Experimentally, CdGeP2 (I-42d) has a = 5.741, c = 10.775 Å (chalcopyrite, 298 K). r²SCAN gives CdGeP₂ chalcopyrite a lattice constant a of 5.765 Å and a c-axis length of 10.82 Å.